Computed values

| crystal | case | theory | remark | ¹⁷O quadrupole coupling constant (C_Q) [MHz] |
|---|---|---|---|---|
| non-crystalline InGaZnO4 | O atom (bonded to 2 In, 1 Ga and 1 Zn; to 2 In and 2 Ga without the defect; 2.44 Å from the defect) at an O vacancy holding two H (charge 0; as two H on metals; the missing O was bonded to 1 In and 2 Ga; nearest metals Ga at 2.0 Å, Ga at 2.0 Å, In at 2.4 Å, Zn at 2.9 Å and Zn at 3.0 Å) | LAK on r2SCAN geometries | such values missed their lab check; a learned potential made the glass | 4.23 |